a regular Si atom (as a self-trapping site) near the interface of HfO2/nitrided SiO2 on Si(001), 1.2 Å into the amorphous SiO2 from interface 2, the first interface of SiO2 with HfO2, at a site bonded to 4 O by HISS (remark: one site in one model; shallow levels aren't counted) -> stable charge state throughout the Si band gap 0.00 e
interstitial oxygen close to the interface of SiO₂ with the (001) face of silicon (model 3), 6.7 Å into the Si from interface 2, bonded to 2 Si at charge 0 by HSE06 (remark: one site in one model; shallow levels aren't counted) -> stable charge state throughout the Si band gap 0.00 e